crystal	case	method	DMFT resistivity at 600 K [μΩ cm]	thermopower at 600 K from DMFT [μV/K]
L21 Co2FeGa	double counting: fixed, bands: r2scan, kelvin: 600	r²SCAN+DMFT at 600 K with a fixed double counting, paramagnetic, with an assumed rate for phonons	201	-17.7